InZr3B (Pm-3m) was studied in DFT (PBEsol), where its DOS near EF (about ±0.4 eV) equals 0.588 states/eV per atom, its arithmetic mean of the Voigt and Reuss shear moduli equals 82.37 GPa, its Hill-averaged Young's modulus equals 201.6 GPa, its elastic tensor component C11 equals 266.4 GPa, its elastic tensor component C12 equals 49.27 GPa and its elastic tensor component C44 equals 68.40 GPa.
Within DFT (r2SCAN), Pt2Y7Se2 (Imm2) is found to have a DOS near EF (about ±0.4 eV) of 0.745 states/eV per atom.
Within DFT (PBEsol), the point defect Cd(Al) in Al4CuPd2 (P4/mmm) (1 in 16) is found to have a DOS near EF (about ±0.4 eV) of 0.309 states/eV per atom.
Within HSE03, CuMgP (P63/mmc) is found to have a DOS near EF (about ±0.4 eV) of 0.047 states/eV per atom, an arithmetic mean of the Voigt and Reuss shear moduli of 28.30 GPa, a Hill-averaged Young's modulus of 76.62 GPa, an elastic tensor component C11 of 182.8 GPa, an elastic tensor component C12 of 114.5 GPa and an elastic tensor component C13 of 36.18 GPa.